Task: estimate the r²SCAN+rVV10 result for atomic H adsorbed on Mo(110), with half a layer of O in threefold hollows (2×1) (surface coverage 0.89 /nm²).
Answer: shortest bond from adsorbate H to surface Mo 1.87 Å

Q: What does transition-state theory on rev-vdW-DF2//r²SCAN+rVV10 give for methoxo(methyl)bis(methylcyclopentadienyl)hafnium adsorbed on a full inhibitor layer of (dimethylamino)trimethylsilane (bound by SiMe3(NMe2) → SiC5H14N* + ½ H2; 2.0 per nm²), less one molecule per cell, on clean W(110) surface (1.48 nm² supercell, gas pressure 10 Pa) (remark: not checked against measurements; with estimated vibrations)?
A: The log10 of the equilibrium fractional coverage by the intact molecule at 250 °C, ignoring reactions is -1.1.

Task: estimate the HSE06 result for Hf on In's site next to Zn on Ga's site in InGaZnO4 (P2/m) (with its cations ordered, in its lowest form at each charge) (remark: the supercell may bias an open shell's anisotropy; not checked against measurements).
Answer: shift of the defect formation energy on -1.5% hydrostatic volume change, q = +1, Fermi level pinned at the valence band maximum 64 meV, shift of the defect formation energy on +1.5% hydrostatic volume change, q = +1, Fermi level pinned at the valence band maximum -62 meV, change in defect formation energy at -2% biaxial strain in the (001) plane for charge state +1, with the Fermi level at the VBM -1 meV, change in defect formation energy at +2% biaxial strain in the (001) plane for charge state +1, with the Fermi level at the VBM 43 meV, ΔE^f (q = +1, E<sub>F</sub> = E<sub>v</sub>, σ ∥ [100], ε = -1%) 14 meV and ΔE^f (q = +1, E<sub>F</sub> = E<sub>v</sub>, σ ∥ [100], ε = +1%) -14 meV

Q: What does HSE06 give for interstitial vanadium (V, which isn't a vacancy) in diamond cubic Si (Fd-3m) (charge +1, spin 2, about D2d symmetry, nucleus: Si with 4 Si at 2.35 to 2.42 Å and 1 V at 2.75 Å, 2.75 Å from the atom with the most spin, mean of 2 alike) (remark: the ground state is unsure; the isotropic part lacks core polarization)?
A: The ²⁹Si isotropic hf coupling (A<sub>xx</sub> + A<sub>yy</sub> + A<sub>zz</sub>)/3 is 1.55 MHz and the anisotropic part b of the silicon-29 hyperfine interaction (where A∥ = a + 2b) is -2.07 MHz.

Q: What does r²SCAN+rVV10 give for the tetragonal (P42/nmc) phase of HfO<sub>2</sub> doped with Sc on 18.8% of cation sites, with 4.69% of the O sites vacant for charge compensation (stress-free, Hf<sub>26</sub>Sc<sub>6</sub>O<sub>61</sub> SQS supercell, one configuration) (remark: the tetragonal cell is distorted, and is tetragonal only on average; nearer to cubic than to tetragonal)?
A: The mean Bader net atomic charge on scandium is 2.12 e, the mean Bader net atomic charge on hafnium is 2.73 e and the mean Bader net atomic charge on oxygen is -1.37 e.

Task: estimate the ωB97X-D3(BJ) result for the gas-phase protolysis GeH4 + HI → GeH3I + H2.
Answer: Δ‡S at 298 K and 1 bar (singlet PES, referenced to separated reactants) -111.8 J/(mol K) and change in zero-point energy on going from the free reactants to the singlet transition state 5.2 kJ mol⁻¹

Q: What does PBEsol give for vacancies created by randomly removing Ni atoms in Ni<sub>2</sub>Al<sub>3</sub> (P-3m1, no. 164) (8% of Ni sites, equivalent to 3.0 per 100 total lattice sites)?
A: The RMS atomic displacement from lattice sites is 0.04 Å and the largest principal strain against the perfect crystal at equal volume (in any cell, uncertain by up to 2 points) is 0.2 %.

Q: What does PBE0-D3(BJ)//ωB97X-D3(BJ) give for gaseous Zr(NMe2)(OH) (name: (dimethylamido)(hydroxo)zirconium) (remark: not checked against measurements; a ground state's spin is unsure)?
A: The VIE is 5.86 eV, the adiabatic ionisation energy is 5.58 eV, the E(neutral) − E(anion) with both at the neutral equilibrium geometry is 0.29 eV and the adiabatic electron affinity (AEA) is 0.45 eV.

Task: estimate the harmonic transition-state theory on RPBE//rev-vdW-DF2 result for the reaction CH3CNC* + O* → CH2CNC* + OH* on Ru(10-15).
Answer: 200 °C forward rate constant per site at unit coverages, log10(k/s⁻¹) -4.3, 300 °C forward rate constant per site at unit coverages, log10(k/s⁻¹) -1.3, 400 °C forward rate constant per site at unit coverages, log10(k/s⁻¹) 0.8 and base-10 logarithm of the per-site reverse rate constant in s⁻¹ at 300 °C and unit coverages 2.7

Q: What does LDA give for Ba-doped polar orthorhombic HfO<sub>2</sub> (Pca2₁) with Ba on 3.12% of cation sites and charge-compensating vacancies on 1.56% of O sites (ε = +2% (biaxial), (001) film, Hf<sub>31</sub>BaO<sub>63</sub> SQS supercell, uniform P reversal, spacer and polar layers trading places) (remark: the same calculation in r2SCAN+rVV10 missed its lab check; real films switch at far lower fields)?
A: The intrinsic coercive field from max. dE/dP along the path, forward switching is 20.0 MV/cm and the intrinsic switching field from the maximum slope of the energy path, backward is 19.8 MV/cm.

Q: What does transition-state theory on optB88-vdW//r²SCAN+rVV10 give for butanoic acid adsorbed on methylated amorphous SiO<sub>2</sub> with 2.8 Si-CH<sub>3</sub>/nm² and 1.4 OH/nm² (model of SiOCH) (cell footprint 1.45 nm²) (remark: not checked against measurements; one patch of a glass that a learned potential made; the slab may have a lower form)?
A: The k<sub>B</sub> T² d ln k<sub>des</sub>/dT for molecular desorption at 250 °C is 1.02 eV, the log10 k<sub>des</sub> (k<sub>des</sub> in s⁻¹) for desorption of the intact molecule at 150 °C is 5.8, the log10 k<sub>des</sub> (k<sub>des</sub> in s⁻¹) for desorption of the intact molecule at 250 °C is 8.1, the log10 k<sub>des</sub> (k<sub>des</sub> in s⁻¹) for desorption of the intact molecule at 350 °C is 9.7 and the log10 k<sub>des</sub> (k<sub>des</sub> in s⁻¹) for desorption of the intact molecule at 450 °C is 10.8.

Task: estimate the r²SCAN+rVV10 result for a Zn atom (bonded to 2 C, and to 2 Al of the surface) of intact adsorbed ZnEt2 on bare Al(111) (coverage 0.91 per nm²) (remark: at best metastable, as a reacted form is lower).
Answer: bonded Zn–C distance 2.01 Å, interatomic distance of the Zn-Al bond (adsorbate to substrate) 2.58 Å and vertical distance above the highest heavy atom of the adsorbate-free surface 2.2 Å

Task: estimate the r²SCAN+rVV10 result for a surface Ti atom (bonded to 8 Si, and to Cl of the adsorbate; level with the adsorbate-free surface's top heavy atom; one of 2 alike) beside intact adsorbed SiCl4 on bare C54-TiSi2(001) (coverage 0.64 per nm²) (remark: the thin slab distorts; the surface is metastable, as it has a lower form; at best metastable, as a reacted form is lower).
Answer: d<sub>min</sub>(Ti–Si) 2.54 Å, length of the longest titanium–silicon bond 2.83 Å and surface–adsorbate Ti–Cl bond length 2.82 Å

Q: What does r²SCAN with spin–orbit coupling + Boltzmann transport with a constant mean free path give for Ba<sub>4</sub>Bi<sub>3</sub> (I-43d, no. 220) (at the r2SCAN equilibrium geometry) (remark: the same calculation in r2SCAN missed its lab check; without dispersion, so weakly bound layers or chains may lie too far apart)?
A: The normal Hall coefficient at 295 K (low field, negative for n-type conduction) is 26.5 ×10⁻¹⁰ m³/C.

Q: What does rev-vdW-DF2 give for Al(N(CH<sub>3</sub>)<sub>2</sub>) adsorbate on Al<sub>3</sub>Sc(111) with mixed Al/Sc termination?
A: The shortest bond from adsorbate Al to surface Al is 2.61 Å, the Al–N bond length in the adsorbate is 1.80 Å and the C–N bond length in the adsorbate is 1.45 Å.

Task: estimate the r²SCAN+rVV10//rev-vdW-DF2 result for TiI3(a) → TiI2(a) + I(a) on TiN(100)-N/Ti (remark: this method puts whole depositions too far uphill).
Answer: ΔE<sub>rxn</sub> (species adsorbed separately) 0.45 eV

Q: What does optB88-vdW//rev-vdW-DF2 give for Si(CH<sub>3</sub>)<sub>2</sub> adsorbed on the Cu(111) surface (remark: the same calculation in rev-vdW-DF2 missed its lab check)?
A: The reaction energy to form it from the gases CH<sub>4</sub>, SiH<sub>4</sub> and H<sub>2</sub> is 0.21 eV.

Q: What does scalar-relativistic Hartree-Fock give for an isolated pair of neutral Ni and Nb atoms (lowest electronic state found, relative to the separate atoms) (remark: not checked against measurements)?
A: The interatomic potential at 0.25 Å is 11605.5 eV, the interatomic potential at 0.3 Å is 7469.6 eV, the interatomic potential at 0.35 Å is 4999.4 eV, the interatomic potential at 0.4 Å is 3486.9 eV, the interatomic potential at 0.45 Å is 2482.6 eV and the interatomic potential at 0.5 Å is 1813.0 eV.

Task: estimate the r2SCAN result for a Zn atom (bonded to 4 O; to 5 O without the defect; 3.02 Å from the defect) at an O vacancy holding two H (charge +2; as one H on metal and a hydroxyl; the missing O was bonded to 1 In and 3 Zn; nearest metals Zn at 1.9 Å, Zn at 1.9 Å, In at 2.4 Å, Zn at 2.5 Å and Zn at 3.0 Å) in amorphous In-Zn oxide (In:Zn = 1:3) (remark: such values missed their lab check; a learned potential made the glass).
Answer: zinc-67 quadrupolar coupling C_Q 17.4 MHz and EFG asymmetry parameter η 0.27

Task: estimate the r²SCAN+rVV10 result for wurtzite AlN with Mg on 6.25% of the cation sites and W on 2.08% of the cation sites (stress-free, one quasi-random Al44Mg3WN48 cell).
Answer: ECN(N) 3.9 and mean bond length around N 1.896 Å

Task: estimate the PBE0-D3(BJ) result for gaseous PH2(OtBu).
Answer: total dipole moment 2.17 D, HOMO energy level -7.16 eV, calculated energy difference between the LUMO and the HOMO 6.87 eV, zero-point vibrational energy 377.8 kJ mol⁻¹, molar entropy under standard conditions of pressure, 298 K 364 J/(mol K) and harmonic frequency of the strongest IR band 975 cm⁻¹

Q: What does PBE0-D3(BJ)/SMD//B3LYP-D4 with no outer waters give for the aqueous equilibrium [SiO(OH)3]⁻ + C6H8O7 ⇌ [Si(C6H6O7)(OH)3]⁻ + H2O (ligand, in any protonation state: citrate) (remark: not checked against measurements, and ωB97M-V/SMD's mean absolute error on binding constants is 8.1 log units)?
A: The decadic logarithm of K<sub>eq</sub> at 25 °C is 11.3.

Task: estimate the HSE06 on r²SCAN+rVV10 geometries result for an isolated slab with 6 metal-atom layers built from bulk P21/c Hf<sub>0.5</sub>Zr<sub>0.5</sub>O<sub>2</sub> in the (100) orientation (alternating Hf and Zr planes, 1 HF adsorbed per 27 Å² cell on each surface) (remark: not checked against measurements; sensitive to the arrangement of H).
Answer: unsigned vacuum potential jump ΔV<sub>vac</sub> between opposite faces 0.00 eV and ionization energy shift with respect to the bare film (referenced to the bulk band edge, average of both faces) 0.51 eV

Q: What does r²SCAN+rVV10 give for one Bi atom on free-standing pristine monolayer InSe (where it lands) (remark: this method missed its lab check)?
A: The magnitude of z relative to the sheet midplane is 5.45 Å.

Task: estimate the optB88-vdW//rev-vdW-DF2 result for CuAl<sub>2</sub>(110) (I4/mcm, no. 140) (outer planes as cut: Cu2/Al/Al2/Al at depths of 0.0/0.8/2.1/3.5 Å, axes: 6.0 × 6.0 × 4.9 Å) (remark: not checked against measurements).
Answer: workfunction 4.72 eV

Q: What does r²SCAN+rVV10 give for the reaction Mo(cht)(CO)3 → Mo(cht)(CO)2* + CO (Mo(cht)(CO)3 = tricarbonyl(cycloheptatriene)molybdenum) at a full inhibitor layer of (dimethylamino)trimethylsilane (bound by SiMe3(NMe2) + H* → SiC3H9* + C2H7N; 2.7 per nm²), less one molecule per cell, on amorphous Al2O3 with 7.2 OH per nm² (1.11 nm² cell) (remark: an unconfirmed saddle; one patch of a glass that a learned potential made; the slab has a lower form)?
A: The reacting Mo···O separation at the transition state is 2.23 Å and the reacting Mo···C separation at the transition state is 2.74 Å.

Task: estimate the LDA result for gadolinium-doped wurtzite AlN (33.3% of cation sites) (film orientation (0001), biaxial strain +2%, one Al<sub>32</sub>Gd<sub>16</sub>N<sub>48</sub> SQS, switching path: uniform, via layered hexagonal).
Answer: P<sub>s</sub> along c (ΔP/2) 97.2 μC/cm2

Task: estimate the scalar-relativistic r²SCAN result for a two-atom system of uncharged Pd and Xe in free space (minimum-energy electronic state among those found).
Answer: HOMO energy at 2.4 Å -4.58 eV

Task: estimate the PBE0-D3(BJ) on r²SCAN+rVV10 geometries result for the reaction Si-Si + HF → Si-F + H-Si of one molecule with one Si-Si bond in hydrogenated amorphous silicon, with 10% H (modelled as H12Si108) (at one 2.49 Å bond picked for a low transition state, with the attacked Si bonded to 4 Si, and the leaving Si to 4 Si at angles of 82°, 111° and 132° to the bond) (remark: not checked against measurements; a learned potential made the glass; some cells of the glass have a lower form).
Answer: ΔE(free molecule + empty glass → pre-reaction complex) -0.15 eV

Q: What does r2SCAN give for substitutional tungsten (W_Ga) with additional hydrogen near the a-Al<sub>2</sub>O<sub>3</sub>/a-InGa<sub>3</sub>Zn<sub>2</sub>O<sub>8</sub> heterointerface (distance from interface 1 into the amorphous InGa<sub>3</sub>Zn<sub>2</sub>O<sub>8</sub>: 0.6 Å) (remark: one site in one model; includes a wider rearrangement of the stack; the passivant doesn't stay bonded at the defect; an unsure charge correction; not checked against measurements)?
A: The DFT reaction energy of passivation against H<sub>2</sub> molecules, E<sub>F</sub> at mid-gap in amorphous InGa<sub>3</sub>Zn<sub>2</sub>O<sub>8</sub> (negative values exothermic) is -3.07 eV.

Task: estimate the rev-vdW-DF2 result for Ni-terminated δ-Ni<sub>2</sub>Si(100) with Sb substituted for one Si atom 0.6 Å below the surface (indexed with b < a < c, Sb off-site after relaxation) (remark: this method missed its lab check on pure metals; the clean slab may be magnetic).
Answer: E<sub>subst</sub> for Sb replacing Si, with μ(Sb) = E(SbH<sub>3</sub>, gas) − (3/2)E(H<sub>2</sub>, gas) and μ(Si) = E(solid Si) per atom -1.52 eV

Task: estimate the PBE0-D3(BJ)//ωB97X-D3(BJ) result for the gas-phase dissociative ionization e⁻ + Sb(vinyl)3 → Sb(vinyl)2⁺ + C2H3 + 2 e⁻ (remark: not checked against measurements).
Answer: minimum energy thermochemically required for the reaction at 0 K 9.79 eV